Ga5AlN6 (Cm), -0.8% biaxial strain in the (001) plane; PET-OMAD-S (machine-learned potential); energy relative to the unstrained cell: 1.555 meV/atom; mean in-plane stress, positive in tension: -2.786 GPa
SnGe2SiO8 (C2/m, monoclinic), under biaxial strain of +1.5% in the (001) plane; r2SCAN+D3(BJ); mean electron mass: 0.28 m_e
manganese diboride (MnB2) (P6/mmm, hexagonal), under biaxial strain of -3% in the (0001) plane; PBEsol; density of states within about 0.4 eV of the Fermi level: 0.280 states/eV per atom; largest spin moment on one atom: 2.017 μB; energy relative to the unstrained cell: 26.83 meV/atom; mean in-plane stress, positive in tension: -19.69 GPa; vs experimental value: unstrained MnB2 (P6/mmm): ordered moment 2.6 μB (for Mn, 77 K)
K5RbS6 (Amm2, orthorhombic), under biaxial strain of -4.5% in the (100) plane; PBE; energy relative to the unstrained cell: 14.67 meV/atom; mean in-plane stress, positive in tension: -1.629 GPa
ScNbS4 (P2/m, monoclinic), (100)-plane biaxial strain: +2.25%, cell clamped out of plane; PBE+D3(BJ); density of states within about 0.2 eV of the Fermi level: 0.118 states/eV per atom; energy relative to the unstrained cell: 8.832 meV/atom; mean in-plane stress, positive in tension: 3.289 GPa
MgAg2Cd (Fm-3m, cubic); vdW-DF-C09; elastic constant C44: 63.79 GPa; Poisson's ratio (Hill average): 0.347
Ti2Cl3I3 (Pm), +2.25% uniaxial strain along [010]; vdW-DF-cx; net moment: 0.00 μB/atom
GaBNAs (P-6m2, hexagonal); r2SCAN+D3(BJ); energy of formation: 0.06 eV/atom